Calculated properties

| Formula | System | Method | Remark | ¹⁷O QCC (C_Q) [MHz] |
|---|---|---|---|---|
| amorphous indium zinc oxide with an atomic In:Zn ratio of 1:1 | O atom (bonded to 3 In and 1 Zn; 2.84 Å from the defect) at interstitial H (charge -1; as H on metal; nearest metals Zn at 1.6 Å, Zn at 1.6 Å, In at 2.9 Å, In at 2.9 Å and In at 3.2 Å) | HSE06 on r2SCAN geometries | such values missed their lab check; a learned potential made the glass; usually not the lowest form at this charge; includes a lasting rearrangement of the glass | -3.62 |